Computed values

Calculations on the (Fe_Ga + C_O) complex in beta-gallium sesquioxide (C2/m, no. 12) (global-minimum configuration found for each charge state) with DD-r2SCAN (remark: the pair may not be bound; not checked against measurements) yield an ε(0/1−) − Ev of 4.03 eV, a shift per unit pressure of the (0/-1) defect level measured from the valence band edge, ET − EV of 0 meV/GPa and a shift per unit pressure of the (0/-1) trap depth measured from the conduction band edge, EC − ET of 45 meV/GPa.
Calculations on an added Rh atom in a-Y2Si2O7 (averaged over the lowest-energy site in each cell) with HSE06 on r2SCAN geometries (remark: not checked against measurements; a learned potential made the glass) yield an ε(3+/2+) − Ev of 1.64 eV, an ε(2+/1+) − Ev of 2.71 eV and an ε(1+/1−) − Ev of 3.83 eV.
Calculations on Ce_In in ordered In0.125Al0.875N (Cm, no. 8) (atomically ordered alloy) with HSE06 hybrid DFT (remark: less sure for a partly filled d or f shell; the host's gap may be too narrow; not checked against measurements) yield an ε(1+/0) − Ev of 2.63 eV and an Ec − ε(1+/0) of 1.91 eV.
Calculations on the (C_i + Ga_Si) complex in 4H-carborundum (global-minimum configuration found for each charge state) with HSE06 hybrid DFT (remark: not checked against measurements) yield an ε(0/1−) − Ev of 2.02 eV, a shift per unit pressure of the (0/-1) defect level measured from the valence band edge, ET − EV of 1 meV/GPa and a shift per unit pressure of the (0/-1) trap depth measured from the conduction band edge, EC − ET of 1 meV/GPa.
With HSE06 hybrid DFT, we obtain for the (V_Zn + In_Zn) complex in wurtzite zinc monoxide (spin magnetic moments of 1 and 0 μB in charge states 0 and -1, respectively) an ε(0/1−) − Ev of 0.81 eV and an Ec − ε(0/1−) of 1.73 eV.
Calculations on the (Mg_Sc + Mg_Sc) complex in cubic scandium sesquioxide (global-minimum configuration found for each charge state) with r2SCAN meta-GGA (remark: the pair may not be bound; not checked against measurements) yield an ε(0/2−) − Ev of 0.53 eV, a shift per unit pressure of the (0/-2) defect level measured from the valence band edge, ET − EV of 4 meV/GPa and a shift per unit pressure of the (0/-2) trap depth measured from the conduction band edge, EC − ET of 4 meV/GPa.
With r2SCAN with HSE06 band edges, we obtain for Re_Si in α-trisilicon tetranitride (6c site, 4-fold coordinated by nitrogen, average site–N distance 1.74 Å) (remark: spin-orbit coupling matters here, and is left out; less sure for a partly filled d or f shell; an unsure finite-size correction; the host's gap may be too narrow) an ε(1−/4−) − Ev of 5.25 eV and an Ec − ε(1−/4−) of 0.88 eV.
Calculations on Ru_i in orthorhombic diantimony trisulfide with r2SCAN+rVV10 with HSE06 band edges (remark: a lower state may be missing; less sure for a partly filled d or f shell; a charge may not be stable) yield an ε(4+/3+) − Ev of 0.20 eV and an Ec − ε(4+/3+) of 1.63 eV.
Calculations on Ru_Al in luzonite Ga0.75Al0.25As (atomically ordered alloy) with G₀W₀@r2SCAN + r2SCAN relaxation energies (remark: less sure for a partly filled d or f shell; not converged with the cell's size; not checked against measurements) yield an ε(1+/0) − Ev of 0.94 eV.
Calculations on substitutional Nb on the Zr site in freestanding 1T-ZrSe2 monolayer with r2SCAN+rVV10 (remark: depends on the cell's size; such values missed their lab check) yield an ε(0/1−) − Ev of 0.76 eV, an Ec − ε(0/1−) of 0.08 eV and a (0/-1) transition level referenced to vacuum of -5.23 eV.
Calculations on Pt_Mo in 2H-molybdenum(IV) telluride with r2SCAN+rVV10 with HSE06 band edges (remark: spin-orbit coupling matters here, and is left out; less sure for a partly filled d or f shell; a charge may not be stable) yield an ε(2+/1+) − Ev of 0.07 eV, an Ec − ε(2+/1+) of 1.12 eV, an ε(1−/2−) − Ev of 1.06 eV and an Ec − ε(1−/2−) of 0.13 eV.
Calculations on Ag_Zr in baddeleyite (zirconium(IV) oxide) (spin magnetic moments of 1 and 0 μB in charge states 0 and -1, respectively) with HISS (remark: one charge is never the lowest (negative U); the same atoms are lower as another defect; this method missed its lab check) yield an ε(0/1−) − Ev of 1.64 eV and an Ec − ε(0/1−) of 4.50 eV.